Simulation summary

[r2SCAN] monoclinic hafnium tantalum nickel silicide HfTaNiSi2 (space group C2/m, No. 12): interband ε2 (3 eV) = 16, interband ε2 (5 eV) = 12